DFT results

We ran rev-vdW-DF2//r²SCAN+rVV10 on the reaction O-AlEt2* + H2O → O-AlEt(OH)* + C2H6 (co-reactant's ligand exchange; following O-H* + AlEt3 → O-AlEt2* + C2H6; the grafted Al is bonded to one O and one OH of the surface) on α-cristobalite SiO2(101) terminated by 4.9 non-geminal single silanol groups per nm² (1.63 nm² cell) (remark: r2SCAN+rVV10 missed its lab check on barriers) and found that its forward reaction barrier from the adsorbed state is 0.65 eV, its transition-state energy relative to the separated reactants is -0.27 eV and its barrier for the back reaction of the adsorbed products is 1.08 eV.
We ran rev-vdW-DF2//r²SCAN+rVV10 on the reaction CH3* + H* → CH4(g) (recombinative desorption) at the two atoms of one dimer (Ge-CH3 and Ge-H) on otherwise H-terminated Si(001)-(2×1) (2.36 nm² cell) (remark: r2SCAN+rVV10 missed its lab check on barriers) and found that its ΔE‡ is 2.26 eV and its barrier for the back reaction of the adsorbed products is 1.56 eV.
We ran rev-vdW-DF2//r²SCAN+rVV10 on the etch step (*N)2Si(OH)2 + H2O(g) → (*N)Si(OH)3 + *NH (H2O breaking the Si-N back bond; once the site has reacted with 1 H2O) on a-Si3N4 surface at coverages of 4.3 nm⁻² for NH2 and 4.3 nm⁻² for NH (at the Si that starts bonded to O at 1.63, O at 1.66, N at 1.75 and N at 1.79 Å, whose 1.75 Å bond breaks, 1.16 nm² cell) (remark: r2SCAN+rVV10 missed its lab check on barriers; its edge-sharing tetrahedra may be unusually reactive; one patch of a glass that a learned potential made; one site of one small amorphous model; the surface is metastable, as it has a lower form) and found that its ΔE‡ relative to the adsorbed reactants is 1.69 eV, its transition-state energy relative to the separated reactants is 1.15 eV and its reverse barrier height is 0.90 eV.
When the reaction Si-H* + PH2(tBu) → Si-PH(tBu)* + H2 (PH2(tBu) = (tert-butyl)phosphine) on Si(110) surface with each topmost Si atom capped by one hydrogen atom (1.25 nm² cell) is calculated with HSE06-D3(BJ)//r²SCAN+rVV10 (remark: r2SCAN+rVV10 missed its lab check on barriers), the transition-state energy relative to the adsorbed state is 1.91 eV and the transition-state energy relative to the separated reactants is 1.53 eV.
We ran RPBE//r²SCAN+rVV10 on the etch step (*Ge)GeF3 + HF(g) → *GeH + GeF4(g) (HF breaking the last Ge-Ge back bond; once the site has reacted with 2 HF) on dimerized Ge(100)-(2×1) with one terminal Ge-H bond per dimer atom (1.28 nm² cell) (remark: r2SCAN+rVV10 missed its lab check on barriers; a lower path may exist) and found that its ΔE‡ relative to the adsorbed reactants is 2.20 eV and its transition-state energy relative to the separated reactants is 2.08 eV.
We ran optB88-vdW//r²SCAN+rVV10 on the reaction F* + RuO4 → RuO4F* (bound by one of its O in the place of that F) on amorphous Al2O3 with 7.2 F per nm² (1.11 nm² cell) (remark: r2SCAN+rVV10 missed its lab check on barriers; one patch of a glass that a learned potential made; the slab has a lower form) and found that its transition-state energy relative to the adsorbed state is 1.05 eV and its transition-state energy relative to the separated reactants is 0.15 eV.
When the etch step *MoO2 + *Cl → MoO2Cl(g) (the Mo is an adatom, and takes Cl from the terrace) on (110) surface of molybdenum carrying 5.4 Cl per nm² on the terrace (1.12 nm² cell) is calculated with rev-vdW-DF2//r²SCAN+rVV10 (remark: not checked against measurements; a lower path may exist), the activation energy from the initial state is 0.15 eV.
When the ligand transfer O* + SOCl2 → O-SOCl* + Cl*, which hands Cl to a top Zr atom (originally bonded to 6 O) on pristine monoclinic ZrO2(-111) (1.33 nm² cell) is calculated with HSE06-D3(BJ)//r²SCAN+rVV10 (remark: not checked against measurements; the ligand ends on another atom), the intrinsic barrier from the adsorbed state is 0.08 eV, the transition-state energy relative to the separated reactants is -1.23 eV, the activation energy of the reverse reaction is 2.13 eV and the overall energy barrier (largest energy rise from any state to any later state) is 0.08 eV.
We ran optB88-vdW//r²SCAN+rVV10 on the reaction C6H9* + H2 → hexyne + H* at a full inhibitor layer of 3-hexyne (bound by hexyne → C6H9* + ½ H2; 2.8 per nm²) on bare TiN(100) slab (1.78 nm² cell) (remark: r2SCAN+rVV10 missed its lab check on layers' densities and losses) and found that its transition-state energy relative to the adsorbed state is 0.67 eV, its transition-state energy relative to the separated reactants is 0.50 eV, its final-state energy with products adsorbed, relative to reactants at infinite separation is -0.01 eV, its E(separated products) − E(separated reactants) is 0.83 eV and its desorption energy of the gaseous by-product is 0.84 eV.
When the reaction B-C + NH3 → B-NH2 + H-C of one molecule with one B-C bond in amorphous SiBCN network in which 8% of the atoms are hydrogen (simulation cell Si28B24N54C8H10) (mean over 3 typical bonds) is calculated with rev-vdW-DF2 on r²SCAN+rVV10 geometries (remark: barely checked against measurements; the glass is a bond-switching model; this glass's gap and easiest reactions may be those of defects; probably about 0.2 eV too low, to judge by coupled cluster on molecules; at some sites it includes the molecule's move from another atom, where it may react more easily), the barrier height from the molecule's lowest-energy configuration adjacent to the bond is 2.63 eV.
We ran r²SCAN+rVV10 on the reaction N-H* + Ru(dmbd)(CO)3 → N-Ru(CO)3(dmbd·H)* (Ru(dmbd)(CO)3 = tricarbonyl(2,3-dimethylbutadiene)ruthenium) on AlN(0001), with NH2 on three in four of the top Al atoms and NH3 on the rest (1.00 nm² cell) (remark: this method missed its lab check on barriers; the polar slab has an unscreened field) and found that its transition-state energy relative to the adsorbed state is 2.63 eV and its transition-state energy relative to the separated reactants is 1.96 eV.
When the reaction H* + H* → H2(g) (recombinative desorption) at an atom of a step's edge and the lower terrace's nearest (C-H and Si-H) on bilayer-stepped 4H-SiC(0001):H surface (2.62 nm² cell) is calculated with HSE06-D3(BJ)//r²SCAN+rVV10 (remark: r2SCAN+rVV10 missed its lab check on barriers), the ΔE‡ is 4.00 eV and the barrier for the back reaction of the adsorbed products is 0.17 eV.
We ran optB88-vdW//r²SCAN+rVV10 on the reaction F* + aniline → NHPh* + HF on amorphous HfO2 with a surface F density of 6.7 nm⁻² (1.19 nm² cell) (remark: r2SCAN+rVV10 missed its lab check on barriers; includes a rearrangement of the surface; one patch of a glass that a learned potential made; the slab has a lower form) and found that its transition-state energy relative to the adsorbed state is 2.20 eV.
When the reaction Si-Si + NH3 → Si-NH2 + H-Si of one molecule with one Si-Si bond in a-Si:H with 10 at.% H (H12Si108 model) (at one 2.33 Å bond picked as typical, with the attacked Si bonded to 4 Si, and the leaving Si to 4 Si at angles of 98°, 99° and 102° to the bond) is calculated with PBE0-D3(BJ) on r²SCAN+rVV10 geometries (remark: barely checked against measurements; a learned potential made the glass; other bonds change too; probably about 0.2 eV too low, to judge by coupled cluster on molecules), the barrier height from the molecule's lowest-energy configuration adjacent to the bond is 4.85 eV.
We ran HSE06-D3(BJ)//r²SCAN+rVV10 on the reaction H* + H* → H2(g) (recombinative desorption) at neighbouring atoms of two dimers in one row (Si-H and Si-H) on otherwise bare Si(001)-2×1 with one P atom paired with the first atom in its dimer (2.36 nm² cell) (remark: r2SCAN+rVV10 missed its lab check on barriers; a bare dimer is flat rather than buckled in some state; its electronic state is in doubt) and found that its ΔE‡ is 2.23 eV and its barrier for the back reaction of the adsorbed products is 0.14 eV.
When the reaction thiophene → C4H3S* + H* (by C-H scission) on W (110), bare (1.13 nm² cell) is calculated with r²SCAN+rVV10 (remark: this method missed its lab check on barriers), the transition-state energy relative to the adsorbed state is 0.83 eV and the transition-state energy relative to the separated reactants is -2.24 eV.